Computed values

We ran DFT-r2SCAN on orthorhombic ScTc in Pmma, No. 51 and found that its density is 6.92 g/cm³, its energy above competing phases is 234 meV/atom, its cohesive energy is 5.17 eV/atom and its states at Fermi level is 1.21 per eV per atom.

When BaNiOsO6 in P312 is calculated with DFT-r2SCAN, the density is 6.11 g/cm³, the energy above competing phases is 26 meV/atom, the cohesive energy is 5.13 eV/atom and the states at Fermi level is 0.03 per eV per atom.